DFT results

Crystal  Case  Method  e²qQ/h of ²⁷Al [MHz]  Atomic spin population (Voronoi partitioning) [electrons]
2H-AlN  C at the N position complexed with Y at the Al position, charge 0, spin 1/2, about C3v symmetry, nucleus: Al with 3 N at 1.88 to 1.89 Å and 1 C at 1.94 Å, 1.94 Å from the atom with the most spin, mean of 3 alike  DD-PBE0 on HSE06 geometries  -2.92  0.006